r²SCAN gives F interstitial at the As-core 30° Shockley partial dislocation in cubic GaAs (gallium arsenide) in F-43m (Burgers vector 1/6⟨112⟩, line along ⟨110⟩, glide plane (111), core structure: glide set, with its core atoms paired along the line, one defect per 16.0 Å of line) a nearest-neighbor distance of F at the dislocation core, charge state -1 of 1.92 Å, a Loewdin partial charge of the fluorine atom at the dislocation core, for overall defect charge -1 of -0.54 e, a distance of the lowest-energy site from the dislocation core centre, charge state -1 of 0.3 Å and a ΔV/V (Voronoi) of its most favorable site in the clean core (q = -1) of 4.6 %.